Calculated properties

| crystal | system | method | remark | log10 reaction rate (s⁻¹ per free site, from gas, 1 Torr, 25 °C) | log10 reaction rate (s⁻¹ per free site, from gas, 1 Torr, 250 °C) | log10 reaction rate (s⁻¹ per free site, from gas, 1 Torr, 600 °C) |
|---|---|---|---|---|---|---|
| bare (110) surface of In₀.₅Ga₀.₅As | etch step NF3(g) → F (on 1 In) + NF2 (on 1 As) (NF3 breaking its N-F bond), supercell cross-section 1.46 nm² | transition-state theory on rev-vdW-DF2//r²SCAN+rVV10 | not checked against measurements; the alloy is an ordered stand-in | 3.8 | 3.3 | 3.3 |